W2S3Te (P3m1), +2% uniaxial strain along [11-20] | vdW-DF2 | cell volume per atom 22.6 A^3/atom
intermetallic SrMg2Y (P4/mmm) | WC+SOC | DOS within ~0.2 eV of EF 1.060 states/eV per atom | average electron speed at the Fermi level 2.618 10⁵ m/s
magnesium beryllium selenide Mg3BeSe4 (P-43m) | DFT-LDA | birefringence (ne − no) 0.000
intermetallic CoNi4 (Immm) | MEAM (force field) | bulk modulus B0 197 GPa
Ru7Rh2 (P-31m) | optB88-vdW | cell volume per atom 14.0 A^3/atom
tantalum gallium carbide Ta2GaC (R3m) | rev-vdW-DF2 | heat of formation -0.59 eV per atom
Sr3Zn3BiAs2H3 (R3), at 10 GPa | DD-r²SCANH | calculated Eg^dir 2.277 eV
Cd4SnSiO8 (F-43m) | r2SCAN meta-GGA (remark: doubtful) | mh* (harmonic average over directions) 1.331 m0
thallium thiogallate (TlGaS2) (I4/mcm) | DFT (PBEsol) | elastic modulus C33 92.65 GPa | elastic modulus C44 6.49 GPa | Poisson's ratio νH in the Hill approximation 0.302 | polycrystalline longitudinal sound velocity 2.922 km/s | polycrystalline transverse sound velocity 1.557 km/s | Debye temperature ΘD from the average sound velocity 179.0 K
intermetallic TaW3 (P4/nmm) | r2SCAN meta-GGA | heat of formation -0.10 eV per atom
iron platinum oxide FePtO3 (R-3) | DFT (PBEsol) (remark: not the ground state) | cell volume per atom 10.7 A^3/atom
AlBN2 (Pmn2_1) | AFQMC | E_coh 5.995 eV per atom
Ti3AlCo4 (Im-3m) | PET-OMat-S (machine-learned potential) | bulk modulus B0 162 GPa
Ga7N2P5 (R3m) | DFT (PBEsol) | heat of formation -0.27 eV per atom
Zn2Si2PAs3 (C2), +2% biaxial strain in the (001) plane | r2SCAN meta-GGA | largest P–ligand distance in the first coordination shell 2.387 Å | perpendicular strain ε⊥ along the (001) normal -1.313 %
strontium silver lithium germanide SrAgLiGe2 (I-4m2), on the lattice of SrAgCuGe2 | r2SCAN meta-GGA | minimum optical phonon frequency ω_min at the Γ point (imaginary modes negative) 81.96 cm^-1